compound  space group  functional  result
ScInS3  Pnma, #62  DFT (r2SCAN)  density 3.31 g/cm³; energy above competing phases 47 meV/atom; cohesive energy 4.49 eV/atom
full-Heusler Mn2TiSi(100) surface  -  DFT (r2SCAN)  surface energy 1.76 J/m²